Computed values

| crystal | symmetry | method | result |
|---|---|---|---|
| ZrPd5Sn | P4/mmm | r2SCAN | ρλ product along the least favorable axis 35.8 ×10⁻¹⁶ Ω m² |
| YMg3Au2 | Pmc21 | r2SCAN | ρλ product along the least favorable axis 25.1 ×10⁻¹⁶ Ω m² |
| ordered TaGa0.5Al0.5 | Cmcm | r2SCAN | ρλ product along the least favorable axis 30.3 ×10⁻¹⁶ Ω m² |
| BaPtZnIn2 | P4/nmm | r2SCAN | ρλ product along the least favorable axis 36.7 ×10⁻¹⁶ Ω m² |
| Au4GeBi5 | C2/m | r²SCAN+rVV10 | ρλ product along the least favorable axis 19.7 ×10⁻¹⁶ Ω m² |
| CrRu3 | P63/mmc | r2SCAN | ρλ product along the least favorable axis 11.4 ×10⁻¹⁶ Ω m²; spin polarization of the current 21 % |
| Tl2Mn2TiS6 | C2/m | r2SCAN | ρλ product along the least favorable axis 69.3 ×10⁻¹⁶ Ω m²; spin polarization of the current 100 % |
| Ba3Ag2Sn3 | Cmcm | r2SCAN | ρλ product along the least favorable axis 66.0 ×10⁻¹⁶ Ω m² |
| Ca2B5 | C2/c | r2SCAN | ρλ product along the least favorable axis 50.8 ×10⁻¹⁶ Ω m² |
| Sc2ZrNi3 | Cmmm | r2SCAN | ρλ product along the least favorable axis 10.6 ×10⁻¹⁶ Ω m² |
| SrZn6Si2 | P4/mmm | r2SCAN | ρλ product along the least favorable axis 19.2 ×10⁻¹⁶ Ω m² |
| CuPtSe3 | C2/m | r2SCAN | ρλ product along the least favorable axis 75.6 ×10⁻¹⁶ Ω m² |
| Mg6ZnIn2 | P42/mnm | r2SCAN | ρλ product along the least favorable axis 11.7 ×10⁻¹⁶ Ω m² |
| Sc2Pd3 | Cmcm | r2SCAN | ρλ product along the least favorable axis 14.1 ×10⁻¹⁶ Ω m² |
| AcCd5 | P6/mmm | r2SCAN | ρλ product along the least favorable axis 21.9 ×10⁻¹⁶ Ω m² |
| CrGeTe6 | C2/m | r²SCAN+rVV10 | ρλ product along the least favorable axis 145 ×10⁻¹⁶ Ω m²; spin polarization of the current 6 % |